Computed values

At the vdW-DF level, Hf2SSeTe2 [P3m1] shows a near-Fermi-level density of states (DOS, window half-width ≈ 0.4 eV) of 0.173 states/eV per atom.